DFT (r2SCAN) run on Mg5Pt4Ga (space group P4/mmm) finished: ωp = 6.39 eV, vF,rms = 8.84 ×10⁵ m/s, product of resistivity and mean free path = 11.3 ×10⁻¹⁶ Ω m², lowest free-carrier plasma energy = 6.21 eV, ħω_p (max) = 6.47 eV, resistivity scaling figure of merit ρλ for the best axis = 10.4 ×10⁻¹⁶ Ω m²
r2SCAN+rVV10 run on triclinic C15H16N4O (space group P-1) finished: formation enthalpy = -0.07 eV atom⁻¹